{"formula": "reaction Ti(N(CH3)2)Cl* → Ti(N(CH3)2)* + Cl* on Al-terminated Al3Ti(110)", "xc": "RPBE//rev-vdW-DF2", "remark": "this method puts whole depositions too far uphill; the program warned about an electronic state", "reaction energy relative to isolated adsorbed species, without coadsorbate interactions [eV]": 0.90}
{"formula": "a-InGaO (In:Ga = 1:2)", "case": "O atom (bonded to 3 Ga; 2.94 Å from the defect) at an O vacancy holding one H (charge +1; as H on metal; the missing O was bonded to 2 In and 1 Ga; nearest metals Ga at 1.9 Å, In at 2.2 Å, In at 2.4 Å, Ga at 3.0 Å and Ga at 3.4 Å)", "xc": "LAK on r2SCAN geometries", "remark": "such values missed their lab check; a learned potential made the glass", "¹⁷O quadrupolar coupling constant C_Q [MHz]": 5.92}
{"formula": "hexagonal wurtzite Al0.67Sc0.33N(0001) slab between the Ti-terminated (111) surfaces of two TiN electrodes shorted together", "case": "8 cation planes thick, ordered alloy with zigzag chains of the rarer cation, rock-salt TiN strained to fit the film, abrupt single-domain model, with 1 N added for each outermost cation at its top interface, at the top electrode", "xc": "PBEsol with a finer k-mesh on r2SCAN+rVV10 geometries", "remark": "the same calculation in r2SCAN+rVV10 missed its lab check; the electrode is strained by up to 5.6%; an electrode reconstructed; includes any change in the interface's bonding", "ferroelectric modulation of the electron barrier height (polarisation away from minus towards the electrode) [eV]": 0.05}
{"formula": "wurtzite GaN with O on 12.5% of the anion sites and compensating vacancies on 4.17% of the cation sites", "case": "stress-free, Ga46N42O6 cell", "xc": "LDA", "remark": "the same calculation in r2SCAN+rVV10 missed its lab check", "in-plane optical dielectric constant (perpendicular to c)": 5.37, "high-frequency relative permittivity ε∞ along c": 5.54}